When the (100) surface of RbSrSb (rubidium strontium antimonide) in P4/nmm, no. 129 (8.4 Å thick layer) is calculated with TASK, the E_vac − E_CBM is 0.7 eV.
We ran PBEsol on CrNi₃S₄ (chromium nickel sulfide) in P4̄3m, no. 215 and found that its DOS near EF (about ±0.4 eV) is 0.793 states/eV per atom, its spin polarization near the Fermi level is -4.68 % and its largest on-site spin moment is 0.119 μB.